Computed values

- HfTi2SiO8 (space group Cmm2), Fe substituting for Ti (site 2 of 2), 1 in 4: DFT (PBEsol) ΔE_sub 6.06 eV
- Y2Au4ZnGa3 (space group P-4m2): DFT (r2SCAN) density of states within about 0.4 eV of the Fermi energy 0.443 states/eV per atom
- Sc2In2Al3N7 (space group Cm): DFT (PBEsol) conduction-band effective mass 0.86 m0
- Lu2ZrO5 (space group Cmcm), (001) facet, 16.1 Å thick film: DFT (PBEsol) conduction band minimum below the vacuum level 1.35 eV
- LaBiO3 (space group P21/c), neutral vacant bismuth site (Va_Bi), periodic cell with 40 atoms: DFT (LDA) net μ_spin per cell 1 μB, largest single-site spin moment (m_max) 0.196 μB
- Pt3Au2Cu4 (space group C2/m), (100) facet, 4.0 Å thick film: hybrid DFT (HSE06) (remark: doubtful: it includes the strain energy of another functional's geometry) surface energy σ 1.59 J/m2
- HfNb2Cr2N5 (space group R3m): r2SCAN+rVV10 largest single-site spin moment (m_max) 2.502 μB
- Na2MgCl2Br2 (space group Cmmm): DFT (PBEsol) computed band gap 4.52 eV
- NbPtPd4 (space group Cmmm), (100) surface, 7.8 Å film: r2SCAN+SOC work function φ 4.77 eV
- Ru5Rh2Al7 (space group P2/m), Cu substituting for Ru (site 2 of 3), 1 in 10: DFT (PBEsol) density of states within about 0.4 eV of the Fermi energy 0.528 states/eV per atom
- BaYBi (space group I4/mmm), (100) facet, 9.8 Å thick film: DFT (r2SCAN) mean NN distance 3.408 Å, film thickness measured between the outermost atomic centers 8.067 Å, minimum atomic pair distance r_min 3.259 Å
- Ba3Ca (space group Fm-3m): DFT (PBEsol) density of states within about 0.4 eV of the Fermi energy 1.520 states/eV per atom
- Ni3Al3Ga (space group R-3m): DFT (PBEsol) volume 13.1 Å³/atom
- Sn4PtS10 (space group P-3m1), neutral platinum-on-tin antisite defect (Pt_Sn) (site 2 of 2), 45-atom supercell, referenced to the pure elements: rVV10 E_f -0.23 eV
- Ta3V2Mo3 (space group Immm), (010) surface, 11.2 Å film: hybrid DFT (HSE06) density of states within about 0.2 eV of the Fermi energy 0.741 states/eV per atom
- Mg2Ni3As (space group R-3m), manganese on the nickel site (Mn_Ni), substitution level 1/12: hybrid DFT (HSE06) density of states within about 0.4 eV of the Fermi energy 0.318 states/eV per atom, spin polarisation of the electronic states near the Fermi level 1.12 %, net μ_spin per cell 2.287 μB, largest single-site spin moment (m_max) 3.846 μB
- Mg6Ir2Rh, film with its surfaces parallel to the (0001) planes, film thickness ~8 Å, plane indexed on the ordered lattice, In replacing the outermost Mg atoms: DFT (PBEsol) work function φ 3.75 eV
- NbRuCoAg (space group Pmmm), Au substituting for Co, 1 in 8: MACE-MPA-0 (machine-learned potential) (remark: doubtful: it relaxed to a cell whose proportions differ from the given one's by over 8%) ΔE_sub -0.09 eV
- In4N3P (space group P3m1), neutral vacant indium site (Va_In) (site 2 of 4), periodic cell with 32 atoms: DFT (r2SCAN) density of states within about 0.4 eV of the Fermi energy 0.240 states/eV per atom
- Mg5PdCu4 (space group P4/mmm), (110) surface, 6.6 Å film: hybrid DFT (HSE06) computed band gap 0.00 eV
- ordered Cd0.4Zn0.6Te (space group R3m), neutral cadmium-on-tellurium antisite defect (Cd_Te) (site 3 of 5), 40-atom supercell, referenced to the pure elements: SevenNet-l3i5+D3(BJ) (machine-learned potential) E_f 1.89 eV
- tetragonal antiperovskite Li2HOCl, nanosheet, 2-layer slab: r2SCAN+D3(BJ) (remark: doubtful) computed minimum vertical band gap 0.811 eV
- C1b MnRhSb, (110) facet, 8.5 Å thick film: DFT (PBEsol) surface energy σ 1.43 J/m2
- FrAgF5 (space group C2/m): hybrid DFT (HSE06) computed band gap 0.00 eV